## thallium bismuth gallium oxide (TlBi2GaO6) in R3
r²SCAN results
formation enthalpy: -1.30 eV/atom

## sodium uranium neptunium sulfide (Na3UNp2S6) in C2/m
r²SCAN results
energy separation to the next valence band of the same spin: 0.00 eV

## niobium silicide (Nb5Si4) in P6_3/mcm
r²SCAN results
Nb–Si nearest-neighbor distance: 2.50 Å
nearest-neighbour Nb–Nb distance: 2.66 Å

## intermetallic SrAu10Bi in Pmmm
r²SCAN results
atomic volume: 21.1 Å3/atom

## ScAlCO in R-3m
r2SCAN shifted to the HSE06 gap results
theoretical optical absorption onset relative to Eg: 1.75 eV
direct absorption onset at α = 10 μm⁻¹: 3.00 eV
direct absorption coefficient at 589 nm: 0.00 per μm
theoretical maximum power conversion efficiency of a 0.5 μm thick solar cell from direct absorption: 2.9 %

## MgWRu2 in Fm-3m
r²SCAN results
average Bader charge of Mg: 1.60 e
average Bader charge of W: 0.61 e
average Bader charge of Ru: -1.11 e

## C14H8Cl2CuO4 in P2_1/c
r2SCAN+rVV10 shifted to the HSE06 gap results
b-axis refractive index at 589 nm: 1.79
n (λ = 589 nm, E at 37° to c): 1.99
refractive index at 589 nm in a direction 23° from the a axis: 2.18

## intermetallic YZrPb in P4/nmm
r²SCAN results
formation enthalpy: -0.57 eV/atom

## K2CsTeF in P4/mmm
r2SCAN+rVV10 shifted to the HSE06 gap results
direct absorption onset at α = 1 μm⁻¹: 3.04 eV
theoretical optical absorption onset relative to Eg: 0.16 eV
direct absorption onset at α = 10 μm⁻¹: 3.63 eV
direct absorption coefficient at 589 nm: 0.00 per μm
theoretical maximum power conversion efficiency of a 0.5 μm thick solar cell from direct absorption: 4.4 %

## Ti3MgLa2Sr2O12 in P1
r²SCAN results
shear modulus of elasticity: 88.3 GPa
Young's modulus E: 223 GPa
Poisson's ratio ν: 0.26
density: 5.59 g/cc
bulk modulus −V(∂P/∂V): 157 GPa
universal anisotropy index A^U: 0.21

## Pd2Se3 in C2/m
r²SCAN results
interband imaginary permittivity ε″ at 3 eV: 12
interband imaginary permittivity ε″ at 5 eV: 3.2

## intermetallic Mg8Sn2Bi in C2/m
r²SCAN results
second-order elastic constant C44: 18.6 GPa
second-order elastic constant C55: 14.5 GPa
second-order elastic constant C66: 18.5 GPa
second-order elastic constant C15: -1.8 GPa
second-order elastic constant C25: -7.1 GPa
second-order elastic constant C35: -2.8 GPa

## intermetallic Sr2Pt4InGa3 in P-4m2
r²SCAN results
platinum 5d occupation number per atom: 9.1
normalized first moment of the occupied Pt 5d projected density of states about EF: -3.39 eV
indium 5s occupation number per atom: 1.2
normalized first moment of the occupied In 5s projected density of states about EF: -5.89 eV
indium 5p occupation number per atom: 2.1
normalized first moment of the occupied In 5p projected density of states about EF: -3.46 eV

## intermetallic Ca3Au3Zn8 in Immm
r²SCAN results
nearest-neighbour Zn–Zn distance: 2.60 Å
Au–Zn nearest-neighbor distance: 2.62 Å
Ca–Zn nearest-neighbor distance: 3.04 Å

## lanthanum scandium aluminum oxide (La2ScAlO6) in P2_1/c
r²SCAN results
electron effective mass: 4.30 mₑ

## gallium chromium selenide (GaCrSe3) in Pnma
r2SCAN shifted to the HSE06 gap results
refractive index along the a axis at 589 nm: 3.25
b-axis refractive index at 589 nm: 3.40
refractive index at 589 nm for light polarized along c: 3.21